Calculated properties

Compound & Space group & Case & Functional & Remark & Result \\
\hline
gas-phase reaction NbH(OEt)4 → Nb(OEt)3 + EtOH & - & - & CCSD(T)//PBE0-D3(BJ) & not checked against measurements & reaction enthalpy at 298 K 207.6 kJ/mol \\
O vacancy near the interface of a-HfO₂ on ML WSe₂ & - & layer: amorphous HfO₂, distance from interface 2: 6.3 Å, bonded atoms: 3 Hf & HSE06+D3(BJ) & one site in one model; a metastable level; the glass itself may hold the carrier; this method missed its lab check & transition level above valence band of monolayer WSe2 (+1/0) 1.34 eV; transition level below conduction band of monolayer WSe2 (+1/0) 0.41 eV; transition level above valence band of amorphous HfO2 (+1/0) 3.65 eV; transition level below conduction band of amorphous HfO2 (+1/0) 1.91 eV \\
saturated AlN(101̄0) with one Al–NH₂ bond per topmost Al and one N–H bond per topmost N & - & band of the symmetric N-H stretch of weakly hydrogen-bonded NH2 bonded to Al and Hf (one mode per cell) at the reacting site after the step N-H* + Hf(NEtMe)4 → N-Hf(NEtMe)3* + HNEtMe, lateral cell size 0.9 nm² & PBEsol & not checked against measurements; the product may have lower forms; rough, from few k-points & infrared intensity (per cell, summed over both in-plane directions) 140 km/mol \\
Ce-substituted Pca2₁ ZrO₂, 9.38% of cation sites & - & zero stress, one Zr₂₉Ce₃O₆₄ SQS supercell, coherent switching, oxygen moving across the cation planes, Pbcm pathway & r2SCAN & the same calculation in r2SCAN+rVV10 missed its lab check; real films switch at far lower fields & intrinsic coercive field from the path's steepest slope (forward) 14.0 MV/cm; intrinsic coercive field from the path's steepest slope (backward) 13.9 MV/cm \\
SiF overlayer on CsCl-structured RuSi(110) with both Ru and Si exposed & - & simulation cell of 0.97 nm² in the surface plane & optB88-vdW//rev-vdW-DF2 & not checked against measurements; lies above a mixture of thinner and denser layers in rev-vdW-DF2 & mean formation energy per adsorbate (6.2 per nm², against HF(g), SiH4(g) and H2(g)) -1.63 eV \\
borophosphosilicate glass with three B and two P to 14 Si (modelled as Si28B6P4O75) & - & reaction Si-O + H2O → Si-OH + H-O of one molecule with one Si-O bond, at one 1.64 Å bond picked as typical, with the attacked Si bonded to 4 O, and the leaving O to 2 Si at an angle of 128° to the bond & PBE0-D3(BJ) on r2SCAN+rVV10 geometries & not checked against measurements; the glass is a bond-switching model & energy of the molecule beside the bond before it reacts (relative to the free gas and the empty glass) -0.43 eV \\
thermal ALD of Al3Ta on Al-terminated Al3Ta(110) from TaCp(CO)4, then AlI3, then H2 & - & doses: 10 Pa for 2 s then 100 Pa for 10 s then 100 Pa for 10 s, with 5 s purges & a mean-field microkinetic model on optB88-vdW//rev-vdW-DF2 (worse than guessing on published processes) & this model missed its lab check; the model has no sink for the precursor's carbon, so any that stays limits growth; no growth of Al3Ta, with solid TaC favoured; that may be false, as this functional puts deposition too far uphill; not yet steady & net Al growth per cycle (200 °C) -0.021 atoms/nm²; net Ta growth per cycle (200 °C) 0.00 atoms/nm²; net Al growth per cycle (300 °C) -0.034 atoms/nm²; net Ta growth per cycle (300 °C) 0.00 atoms/nm² \\
Ru-on-Ru(0001) thermal ALD with a Ru(C₆H₆)(η⁴-1,3-C6H8) half-cycle followed by the N₂H₄ half-cycle & - & doses: 10 Pa for 2 s then 100 Pa for 10 s, with 5 s purges, chd: 1,3-cyclohexadiene & a mean-field microkinetic model on r2SCAN+rVV10//rev-vdW-DF2 (worse than guessing on published processes) & this model missed its lab check; the model has no sink for the precursor's carbon, so any that stays limits growth; unlimited, CVD-like growth from an endless supply of gas, with solid C favoured & net Ru growth per cycle (100 °C) 120 atoms/nm² \\
surface step CH₃N(C)CHCN(CH₂)CH₃* + O* → CH₃N(C)CHCN(CH)CH₃* + OH* on the (0001) face of cobalt & - & - & r2SCAN+rVV10//rev-vdW-DF2 & the same calculation in rev-vdW-DF2 missed its lab check; its magnetic state may differ from rev-vdW-DF2's & activation barrier from the separately adsorbed reactants 0.99 eV \\
Si-substituted Pca2₁ HfO₂, 6.25% of cation sites & - & ε = 0% (biaxial), (111) film, Hf₃₀Si₂O₆₄ SQS supercell, uniform P reversal, spacer and polar layers trading places & LDA & the same calculation in r2SCAN+rVV10 missed its lab check; another path to the same state is lower; real films switch at far lower fields & intrinsic coercive field from the path's steepest slope (forward) 13.5 MV/cm; intrinsic coercive field from the path's steepest slope (backward) 13.5 MV/cm \\
N(CH₃)₂ adlayer on the Si-terminated WSi₂(112) surface (tetragonal phase) & - & simulation cell of 1.24 nm² in the surface plane & optB88-vdW//rev-vdW-DF2 & not checked against measurements; the surface itself rearranges & mean formation energy per adsorbate (5.6 per nm², against CH4(g), NH3(g) and H2(g)) 0.95 eV; mean formation energy per adsorbate (6.4 per nm², against CH4(g), NH3(g) and H2(g)) 1.24 eV \\
normal Ge-Ge bond near the interface between Ge(001) and GeO₂ & - & 1.1 Å into the Ge from interface 1, total charge 0, reaction: Ge-Ge + HF → Ge-F + H-Ge & r2SCAN & one path at one site in one model; more than one step, with one saddle converged; only H's modes are counted; not checked against measurements & zero-point correction to the forward barrier (with hydrogen) -0.157 eV; zero-point correction to the forward barrier (with deuterium) -0.111 eV; zero-point correction to the reverse barrier (with hydrogen) -0.070 eV; zero-point correction to the reverse barrier (with deuterium) -0.050 eV; zero-point correction to the reaction energy (with hydrogen) -0.087 eV; zero-point correction to the reaction energy (with deuterium) -0.061 eV \\
Li2IrGa & F-43m & - & r2SCAN + Boltzmann transport with electron-phonon scattering & this method missed its lab check on Hall coefficients for a constant mean free path & ordinary weak-field Hall coefficient at 295 K (negative if electron-like) 0.784 ×10⁻¹⁰ m³/C; phonon-limited Hall mobility at 295 K 12 cm²/(V s) \\
bare WC(0001), ending in W & - & reaction aniline → C6H6N* + H* (by C-H scission), 10 Pa gas pressure, 0.88 nm² cell & transition-state theory on rev-vdW-DF2//r2SCAN+rVV10 & this method missed its lab check on sticking probabilities; with estimated vibrations & log10 of the rate constant of the reaction from the adsorbed state in s⁻¹ (250 °C) 3.0 \\
an isolated pair of neutral Cl and Pd atoms & - & lowest electronic state found, classical scattering by the repulsive part of the potential, by centre-of-mass energy & scalar-relativistic LDA & not checked against measurements & momentum-transfer cross section (at 100 eV) 3.69 Å²; momentum-transfer cross section (at 300 eV) 2.34 Å²; momentum-transfer cross section (at 1000 eV) 1.26 Å²; momentum-transfer cross section (at 3000 eV) 0.615 Å² \\
electron-induced heterolytic cleavage SrF₂ → SrF⁺ + F⁻ in the gas phase & - & - & CCSD(T)//ωB97X-D3(BJ) & not checked against measurements & thermochemical threshold energy at 0 K 7.93 eV \\
gas-phase dissociation CrO2H(OiPr) → Cr(O)H(OiPr) + O & - & - & B2GP-PLYP-D3(BJ)//ωB97X-D3(BJ) & not checked against measurements; the double hybrid and the other functionals disagree; spin-contaminated & bond dissociation energy at 0 K 6.14 eV \\
gas-phase reaction TiCl3(acac) → TiCl3 + acac & - & acac: acetylacetonato & CCSD(T)//PBE0-D3(BJ) & not checked against measurements & bond dissociation enthalpy at 298 K 379.2 kJ/mol \\
amorphous InGaZnO₄ quenched at 3 K/ps & - & O atom (bonded to 1 In and 2 Ga; to 2 In and 2 Ga without the defect; 1.81 Å from the defect) at interstitial H (charge +1; as a hydroxyl; nearest metals Ga at 2.5 Å, Ga at 2.5 Å, In at 2.7 Å, In at 2.7 Å and In at 3.0 Å) & r2SCAN & not checked against measurements; a learned potential made the glass; without the cell's charged background, about 0.2 eV higher per unit of positive charge; with the core hole its sign may differ & initial-state O 1s binding-energy shift (relative to its element's mean in the defect-free film) 0.27 eV; initial-state O 1s binding-energy shift (relative to the same atom without the defect) 0.05 eV \\
extra Al atom in amorphous SiOₓ with x = 1.75 & - & net charge +2, Fermi energy at midgap, cell average over ground-state sites & HSE06 on r2SCAN geometries & not checked against measurements; the glass is a bond-switching model & solution energy (against a free Al atom) 0.70 eV \\
3C-SiC & F-43m & Bi on C's site, charge +1, no free-carrier scattering & PBEsol (partly with r2SCAN force constants) + T-matrix and Boltzmann transport & the same calculation in r2SCAN missed its lab check on dopants that give free carriers; the defect's scattering is probably a little low; rough, as it's largely extrapolated to long waves & lattice thermal conductivity at 300 K (1e21 defects/cm³) 34.9 W/(m K) \\
vacuum-separated HfO₂ (010) slab containing 6 cation layers and constructed from the monoclinic structure (space group P21/c) & - & surface peroxide formed by adding 2 O to each face of the 26 Å² cell & one-shot HSE06 on r2SCAN+rVV10 orbitals and geometries & not checked against measurements & surface energy (mean of both faces, relative to the crystal and free O2 at 0 K) 1.7 J/m²; energy relative to the bulk monoclinic (P21/c) phase and free O2 at 0 K 478.0 meV per cation; energy change from the bare film (per O added as a peroxide, taking up O2, negative if favorable) 0.256 eV; change in ionisation energy from the bare film (from the bulk band edge, mean of both faces) -0.10 eV \\
complexation reaction [Ga(H₂O)₆]³⁺ + C₄H₅NO₄²⁻ = [Ga(C₄H₅NO₄)(H₂O)₃]⁺ + 3 H₂O in water & - & ligand, in any protonation state: L-aspartate & LC-ωPBE-D3(BJ)/SMD//B3LYP-D4 with no outer waters & the same calculation in ωB97M-V/SMD missed its lab check; the method's mean absolute error on like measurements is 8.8 log units & log10 of the binding constant at 25 °C 35.8 \\
Sn-doped SrTiO₃ perovskite (5 Sn replacing Ti per 8 f.u.) & - & SG P1, 1 SQS cell, unstressed, pc axes a ≤ b ≤ c & r2SCAN+rVV10 & not checked against measurements; its symmetry isn't settled & lattice constant a 3.978 Å; lattice constant b 3.984 Å; lattice constant c 3.996 Å; volume per formula unit 63.33 Å³; mean bond angle at the anions that join octahedra 163.8 degrees; largest deviation of a cell angle from 90° 0.2 degrees \\
the gas-phase reaction InI3 + HF → InFI2 + HI & - & - & ωB97M(2)//ωB97M-V & not checked against measurements; the saddle lies below the separated products; the barrier from the reactants' complex may be much higher & activation enthalpy at 298 K (one step, from separated reactants) 48.5 kJ/mol \\
amorphous In-Ga oxide (In:Ga = 1:2) & - & O atom (bonded to 2 In and 2 Ga; to 1 In and 2 Ga without the defect; 3.10 Å from the defect) at an O vacancy holding one H (charge +1; as H on metal; the missing O was bonded to 2 In and 1 Ga; nearest metals Ga at 1.9 Å, In at 2.2 Å, In at 2.4 Å, Ga at 3.0 Å and Ga at 3.4 Å) & r2SCAN & not checked against measurements; a learned potential made the glass; without the cell's charged background, about 0.2 eV higher per unit of positive charge; with the core hole its sign may differ & initial-state O 1s binding-energy shift (relative to its element's mean in the defect-free film) 0.01 eV; initial-state O 1s binding-energy shift (relative to the same atom without the defect) 0.39 eV \\
H_i defect in amorphous In-Ga-Zn oxide, cation ratio In:Ga:Zn = 3:1:2 & - & S1 (168-atom structural model) & r2SCAN & a learned potential made the glass; not checked against measurements; the RPA puts such levels lower in energy & transition level below conduction band (+1/-1, between each charge's most stable site, counting only the hydride at -1) -1.33 eV; transition level below conduction band (+1/-1, between each charge's most stable site) -1.21 eV \\
densified glassy SiO₂ & - & reaction Si-O + HF → Si-F + H-O of one molecule with one Si-O bond, on average for 3 bonds taken as representative & PBE0-D3(BJ) on r2SCAN+rVV10 geometries & barely checked against measurements; the glass is a bond-switching model; probably about 0.2 eV too low, to judge by coupled cluster on molecules; at some sites the attacked bond doesn't fully break & transition-state energy (relative to the free gas and the empty glass) 1.24 eV; activation barrier (from the molecule's lowest state beside the bond) 1.01 eV \\
amorphous Ga-Zn mixed oxide with a molar Ga-to-Zn ratio of 2:1 & - & O atom (bonded to 3 Ga at 1.85 to 1.95 Å), sample 1, generated by quenching, no defect introduced & LAK on r2SCAN geometries & such values missed their lab check; a learned potential made the glass & quadrupole coupling C_Q of ¹⁷O 6.11 MHz \\
the gas-phase silylation TiCl4 + SiH2Cl2 → Ti(SiHCl2)Cl3 + HCl & - & - & PBE0-D3(BJ)//ωB97X-D3(BJ) & not checked against measurements & reaction enthalpy at 298 K 150.1 kJ/mol \\
intermetallic LuAu₂ & #139 & - & PBEsol + Boltzmann transport with electron-phonon scattering & the same calculation in r2SCAN missed its lab check on Hall coefficients for a constant mean free path & ordinary weak-field Hall coefficient at 295 K (negative if electron-like) (field along a) -1.91 ×10⁻¹⁰ m³/C; ordinary weak-field Hall coefficient at 295 K (negative if electron-like) (field along c) 2.15 ×10⁻¹⁰ m³/C; ordinary weak-field Hall coefficient at 295 K (negative if electron-like) (averaged over directions) -0.558 ×10⁻¹⁰ m³/C; phonon-limited Hall mobility at 295 K (from the means over directions) 7.2 cm²/(V s) \\
aqueous Ge–H oxidation of GeF₃-H with peracetic acid as the oxidant & - & 3 extra explicit H2O, [etchant] = 1 M, multistep oxidation pathway & PBE0-D3(BJ)/SMD//B3LYP-D4 & this method missed its lab check; no saddle was found, so a constrained structure stands in for it; in ωB97M-V/SMD it lies below a neighboring minimum, so is no barrier from that side & Gibbs energy of the first transition state relative to the separated reactants (Ge-O forms and H transfer, 25 °C) 33.0 kJ/mol \\